Simulation summary

At the LAK ΔSCF on r2SCAN geometries level, an O atom (bonded to 2 W at 2.14 to 2.15 Å and 2 Hf at 2.26 to 2.40 Å; 3.1 Å from the defect's centre; 1.5 Å into the amorphous HfO2 from the electrode's outer plane) at N on O's site (1.3 Å outside the electrode's outer plane) in a stack of amorphous HfO2 between W(110) electrodes with 6.2 more O per nm² (remark: atoms' shifts narrowly missed their lab check; one small model of the interface; the stack has a lower, rebuilt form; the shift's zero is unsure by a few tenths of an eV) shows a ΔBE(O 1s) vs. the defect-free a-HfO₂ average at 3–5.5 Å from the metal of -0.35 eV.

According to optB88-vdW//rev-vdW-DF2, the reaction Ir(CH2CHCH2)(CO)3(g) + 17/2 O3(g) → Ir(s) + 3 CO2(g) + 3 CO(g) + 17/2 O2(g) + 5/2 H2O(g) (remark: this method missed its lab check, putting depositions too far uphill) has a ΔE_rxn (electronic) of -27.74 eV, a reaction free energy ΔG(T = 200 °C, p_i = 1 bar for each gas) of -32.77 eV, a reaction free energy ΔG(T = 300 °C, p_i = 1 bar for each gas) of -33.82 eV and a reaction free energy ΔG(T = 400 °C, p_i = 1 bar for each gas) of -34.85 eV.

At the r2SCAN+rVV10 level, a shorted FeCAP made of (001)-oriented Pca21 ZrO₂ and (111)-oriented, titanium-terminated TiN electrodes (8 cation planes thick, rock-salt TiN strained to fit the film, abrupt single-domain model, polarization counted from cubic fluorite, with 1/2 N added for each outermost cation at its top interface, polarized toward the top interface, planes counted from the interface that the polarization points away from) (remark: not checked against measurements) shows a N(E_F) in cation plane 1 of 0.25 per eV per cation, a N(E_F) in cation plane 2 of 0.018 per eV per cation, a N(E_F) in cation plane 3 of 0.0023 per eV per cation, a N(E_F) in cation plane 4 of 0.00036 per eV per cation, a N(E_F) in cation plane 5 of 0.00078 per eV per cation and a N(E_F) in cation plane 6 of 0.011 per eV per cation.

According to DFT (r2SCAN), P substituting for Sc at the coincidence interface of Al₃Sc(111) with N-terminated wurtzite AlN(0001̄) (most favorable segregation site, 1 solute per 1.16 nm², supercell with 4:13 surface cells, rotation angle 13.9°, in-plane strains in AlN of 3.2% and 3.2%) (remark: an idealized interface, with no sites tried inside the AlN) has a nearest Al neighbor distance of the P solute of 2.35 Å, a nearest Sc neighbor distance of the P solute of 2.70 Å, a nearest N neighbor distance of the P solute of 3.14 Å and a site volume of the P solute from Voronoi tessellation of 18.3 Å^3.

At the optB88-vdW//rev-vdW-DF2 level, the reaction Si2H6* → SiH3SiH2* + H* on Si-terminated Mo3Si(110) precovered with 8.9 Si per nm² (1.35 nm² cell) (remark: the same calculation in rev-vdW-DF2 missed its lab check on clean surfaces' barriers; it binds differently on the clean surface) shows a change in apparent activation energy relative to the clean surface, both measured from the gas phase of 1.32 eV.

At the r2SCAN + T-matrix and Boltzmann transport level, an interstitial As atom in 2H-aluminium nitride (charge state 0, 1 unpaired electron, defect density 1e20 cm⁻³, isotropic average) (remark: this method missed its lab check; leaves out scattering by the defect's spin or reorientation) shows a lattice thermal conductivity κ_L at 200 K of 136 W/m-K, a lattice thermal conductivity κ_L at 400 K of 83.0 W/m-K and a lattice thermal conductivity κ_L at 600 K of 62.9 W/m-K.

According to RPBE//rev-vdW-DF2, the SiH₃Cl* → SiH₂Cl* + H* step on Si-terminated t-MoSi₂(112) at a (CH₃)₃CN precoverage of 2.4 nm⁻² (periodic surface cell of 1.65 square nanometres) (remark: the clean surface's cell may differ in width; it binds differently on the clean surface) has a change in apparent activation energy relative to the clean surface, both measured from the gas phase of 0.80 eV.

At the DD-PBE0 on HSE06 geometries level, Mg on the Zn site paired with Ag on the Zn site in wurtzite zinc monoxide (P6₃mc) (charge +1, spin 1, about C1 symmetry, nucleus: O with 1 Mg at 1.93 Å, 2 Zn at 1.98 to 2.00 Å and 1 Ag at 2.09 Å, 2.09 Å from the atom with the most spin) (remark: the sign means little, as η is near 1) shows an electric quadrupole interaction constant eQV_zz/h of O-17 of 3.12 MHz.

According to PBEsol ΔSCF on HSE06 geometries, a C atom (bonded to 3 Si at 1.75 to 1.78 Å; 2.9 Å from the defect's centre; 1.0 Å into the 4H-SiC from the interface) at a C vacancy (charge 0; 2.2 Å into the 4H-SiC from the interface) in a stack of SiO2 on 4H-SiC(11-20) (remark: atoms' shifts narrowly missed their lab check; one small model of the interface; atoms move off their sites) has a C 1s core-level shift relative to the same atom in the defect-free structure of -3.59 eV, an initial-state component of the C 1s CLS vs. the same atom in the defect-free cell of -3.26 eV and a final-state component of the C 1s CLS vs. the same atom in the defect-free cell of -0.33 eV.

According to PBEsol molecular dynamics, the Al PKA in AlSb (aluminium antimonide) (F4̄3m) (primary knock-on atom with 4 bonds to antimony, 0 K simulation cell of 144 atoms, launched roughly 3° off [100] and 53° from head-on toward a bonded neighbor, launch line passing 2.0 Å from the antimony atom 4.7 Å ahead) (remark: not checked against measurements) has a threshold displacement energy for any permanent damage of 12.5 eV.

At the ωB97X-D3(BJ) level, the transition state of the gas-phase silylation Rh(acac)(cod) + SiHCl3 → Rh(SiCl3)(cod) + Hacac (singlet path, step 2 of 2; Hacac: acetylacetone (enol), acac: acetylacetonate, cod: 1,5-cyclooctadiene) shows a r_H–O (bond formed during the reaction) of 1.83 Å and a Mayer bond order of the H–O bond formed in the reaction of 0.05.

According to r2SCAN on HSE06 geometries, La on the Hf site in ferroelectric orthorhombic hafnium dioxide (charge +1, spin 1, about C1 symmetry, nucleus: O with 1 O at 2.08 Å and 4 Hf at 2.20 to 2.30 Å, 6.36 Å from the atom with the most spin) (remark: a lower, rearranged state exists; the defect's images may have set the spin's place; the electron may be partly the host's own; in a test radical the isotropic part was over 25% off the all-electron value) has a ¹⁷O isotropic hyperfine coupling constant of -40.8 MHz and an anisotropic part b of the ¹⁷O hyperfine interaction (A∥ = a_iso + 2b) of -30.1 MHz.

At the rev-vdW-DF2 level, CH₂NCCH on η2-CuAl(001) with mixed Al/Cu termination (cell axes ordered b < c < a) shows an adsorption zero-point energy difference, adsorbed minus free state of 0.08 eV, an adsorbate net charge from Bader charge analysis of -1.59 e, an adsorption-induced work function shift Δφ for a surface area of 1.23 nm² per adsorbate of -0.09 eV and a highest harmonic vibrational frequency of the adsorbate of 3127 cm^-1.

At the r2SCAN+rVV10 level, perovskite-type SrZrO₃ in which niobium replaces 1 of the zirconium atoms and nitrogen replaces 1 of the oxygen atoms in 8 formula units (most stable of the configurations tested, unstressed, P1 space group) (remark: not checked against measurements) shows a max. O displacement from ideal site of 0.49 Å and a max. N displacement from ideal site of 0.35 Å.

According to PBEsol on r2SCAN+rVV10 geometries, the Ruddlesden-Popper phase Ba₄Zr₃O₁₀ (biaxially strained (001) film (-2%), Cmce phase, ideal Ruddlesden-Popper axes with a ≤ b) (remark: not checked against measurements; the Ruddlesden-Popper cell can't hold tilts that may lower it) has an average Born effective charge of O along the a axis of -2.90 e, a mean Born effective charge Z*_bb of O of -2.90 e and a Born effective charge along c averaged over all O ions of -2.80 e.

According to rev-vdW-DF2, an adsorbed Cl atom on the mixed Co–Si termination of CoSi(100) in the presence of preadsorbed H (15.4 atoms nm⁻²) (periodic surface cell of 1.17 square nanometres) (remark: this method missed its lab check on clean surfaces) has an adsorption energy (negative values indicate binding) of -2.94 eV and a change in adsorption energy relative to the clean surface (positive = weaker binding) of 0.51 eV.

At the PBE0-D3(BJ)/SMD//B3LYP-D4 with no outer waters level, the aqueous conversion of [Cu(H2P2O7)(H2O)2]⁻ (distorted T-shaped, singlet, ligand bound by 1 phosphoryl O, protonated at phosphoryl O ×2) to [Cu(H2P2O7)(H2O)]⁻ (T-shaped, singlet, ligand bound by 2 phosphoryl O, protonated at phosphoryl O ×2) (balanced by liquid water; ligand, in any protonation state: pyrophosphate) (remark: not checked against measurements) shows a standard Gibbs energy difference (products − reactants) at 25 °C of -5.8 kJ mol⁻¹.

According to ωB97M-V/SMD//B3LYP-D4, TS3 for Zr–O cleavage by H₃PO₄ in the ZrO₂ cluster model Zr(OH)₃-OZr(OH)₃ in aqueous solution (1 further explicit water, etchant at 1 mol/L, a path on which the metal first binds the new group; at this point: Zr-O forms) has a Wiberg index of the scissile Zr–O bond to the leaving group of 0.51, a central Zr atomic charge (IAO) of 1.81 e, an intrinsic atomic orbital (IAO) charge of the departing oxygen of -0.79 e and a WBI of the forming Zr–O bond of 0.06.

At the BEEF-vdW on rev-vdW-DF2 geometries level, an ordered monolayer of the amine C6H7N (R-NH2 → RNH2*, R = phenyl) on ZrO₂(001) (monoclinic, clean surface) (remark: this kind of calculation missed its lab check; at one density or more, includes a rearrangement of the surface) shows a coverage Γ with the lowest energy per adsorbed molecule (2.48 or 3.73) of 2.48 molecules/nm².

At the DFT-PBEsol level, the band of the Si-O stretch of OH bonded to Hf and Si (one mode per cell) at the reacting site before the step O-HfI3* + NH3 → O-HfI2(NH2)* + HI (earlier: HfI4 binds at O-H and loses I as HI) on α-cristobalite SiO2(101) with 4.9 single silanols per nm² (1.6 nm² cell) shows an average bond length for the stretching mode of 1.689 Å.

At the PBE0-D3(BJ)//ωB97X-D3(BJ) level, the reactant complex of the gas-phase protolysis Ir(MeCp)(chd) + HBr → Ir(chd)Br + MeCpH (singlet; MeCpH: 1-methylcyclopentadiene, chd: 1,3-cyclohexadiene) (remark: not checked against measurements) shows a 298 K enthalpy referenced to the isolated reactants of -30.1 kJ mol⁻¹.

According to HSE06 on r2SCAN geometries, an O atom (neighbours Ga at 1.77 Å (which has 4 O), Zn at 1.97 Å (3 O), Zn at 2.01 Å (5 O); 2.84 Å from the defect) at interstitial H (charge -1; as H on metal; nearest metals Zn at 1.7 Å, Zn at 1.7 Å, Zn at 3.2 Å, Ga at 3.3 Å and Ga at 3.3 Å) in amorphous gallium-zinc oxide (1:1 Ga:Zn) (remark: such values missed their lab check; a learned potential made the glass; usually not the lowest form at this charge; the sign means little, as η is near 1) has a ¹⁷O QCC (C_Q) of -3.45 MHz and an EFG asymmetry parameter η of 0.95.

At the ωB97X-D3(BJ) level, the pre-reactive complex for the oxidative addition reaction Ru(C₆H₆) + PH₃ → RuH(C₆H₆)(PH₂) in the gas phase (S = 1) shows a r_P–H (bond cleaved in the reaction) of 1.42 Å, a Mayer bond order of the P–H bond broken in the reaction of 0.94, a r_Ru–P (bond formed during the reaction) of 2.29 Å, a Mayer bond order of the Ru–P bond formed in the reaction of 0.87, a r_Ru–H (bond formed during the reaction) of 3.22 Å and a Mayer bond order of the Ru–H bond formed in the reaction of 0.00.

According to DFT (r2SCAN), Ag diffusion via vacancies in MoP (molybdenum monophosphide) (P6̄m2) (P sublattice, paired with V_P, rich limits at the elemental references or the onset of spontaneous vacancy formation, other compounds not considered) (remark: this method missed its lab check; diffusion in real samples may be far faster) has an E_a for diffusion, equilibrium c_v, Mo-rich of 3.55 eV and an E_a for diffusion, equilibrium c_v, P-rich of 4.96 eV.

At the DFT (r2SCAN) level, a normal Si-O bond in the near-interface region of SiO₂ on the polar faces of Al₀.₂₅Ga₀.₇₅N (1.4 Å into the amorphous SiO2 from interface 2, the N face, (000-1), of Al0.25Ga0.75N against SiO2, total charge 0, reaction: Si-O + H2 → Si-H + H-O) (remark: one path at one site in one model; the bonds that change differ from those named; the reactants have a lower arrangement; the products have a lower arrangement; only H's modes are counted; not checked against measurements) shows a zero-point energy correction to the forward activation energy, with hydrogen of 0.103 eV, a zero-point energy of the transition state minus that of the reactant state, with deuterium of 0.073 eV, a ΔZPE of the reverse barrier with hydrogen of -0.108 eV, a zero-point vibrational energy correction to the reverse activation barrier, deuterium isotope of -0.076 eV, a zero-point energy of the products minus that of the reactants, with hydrogen of 0.211 eV and a ΔZPE of reaction for D of 0.149 eV.

At the r2SCAN+rVV10 level, the band of the bend of CH bonded to two C and Co (mixed with the skeletal bend at CH bonded to two C and Co; the 6th highest in wavenumber of 6 such; 5 modes per cell) at the reacting site after the step CoCp(CO)2 → Co(C5H5)(CO)* + CO* on clean Ru(0001) (slab model with a cell area of 1.0 nm²) (remark: such values missed their lab check in r2SCAN+rVV10; the product may have lower forms) shows a lowest harmonic frequency in the band of 824 cm^-1 and a harmonic wave number of the uppermost mode in the band of 856 cm^-1.

According to PW6B95-D3(BJ)//ωB97X-D3(BJ), the encounter complex in the gas-phase protolytic reaction of Mo(NH₂)₃Cl with NH₃ yielding Mo(NH₂)₄ and HCl (S = 1) (remark: not checked against measurements) has a 298 K enthalpy referenced to the isolated reactants of -78.3 kJ mol⁻¹.

According to DFT (r2SCAN), the recoil ejection of H from the surface of (100)-oriented Si (2×1 reconstruction, starting termination of one H per dimer atom, subsequent HF uptake of 0.8 nm⁻²) (H bonded to 1 surface Si atom and 0.01 Å lower than the highest atom, initial velocity along the outward normal, 1.18 nm² supercell, T = 0 K) (remark: this method missed its lab check on differences between elements' cohesive energies) has an E_removal (neutral H to infinite separation, unrelaxed) of 3.51 eV.

According to HSE06 on r2SCAN+rVV10 geometries, w-GaN with 2.08% As on the anion sublattice (zero stress, Ga₄₈N₄₇As supercell, lowest-energy unconstrained polarization switching path found for 48 formula units) has a calculated band gap (at the transition state) of 2.75 eV.

According to r2SCAN molecular dynamics, the recoil ejection of F from the surface of initially bare MgO(100), with O replaced by 2 F at 0.7 per nm² (PKA: F with 5 F–Mg bonds to the surface, depth from topmost atom: 1.86 Å, E_PKA = 15.3 eV, direction: outward normal, cell: 1.41 nm², temperature: 0 K, one trajectory) has a peak pull-back force F_max(F) of 6.43 eV/Å, a height of the F atom above its initial position when the force peaks of 1.07 Å, a θ_exit (from the surface normal, as the F comes clear) of 43 °, an in-plane E_k of the F recoil as it escapes the surface of 2.39 eV, a kinetic energy E_k of the slab as the fluorine atom comes free of the surface of 1.53 eV and a maximum substrate atom displacement at the moment of F escape of 1.50 Å.

According to r2SCAN+rVV10, the ligand transfer F* + SiHCl(CH3)2 → H* + SiFCl(CH3)2, which hands H to a top Li atom (originally bonded to 5 F) on (100) surface of LiF (in-plane supercell area: 1.18 nm2) (remark: a surface atom is also pulled from its site; the product has a lower form) has a bond length of the newly formed H–Li bond in the product state of 1.78 Å.

According to LAK on r2SCAN geometries, an O atom (bonded to 2 In and 2 Zn; 3.41 Å from the defect) at an O vacancy with one H 2.2 Å away (charge -1; as H on metal; the missing O was bonded to 2 In and 1 Zn; the metals nearest to the vacant site are Zn at 1.7 Å, In at 1.7 Å, In at 1.9 Å, Zn at 3.1 Å and Zn at 3.5 Å) in amorphous indium-zinc oxide (1:1 In:Zn) (remark: such values missed their lab check; a learned potential made the glass; it may ionize in a larger cell; metals trap two of the electrons, and in HSE06 such forms are almost never as stable as charge +1) has a ¹⁷O QCC (C_Q) of 1.25 MHz.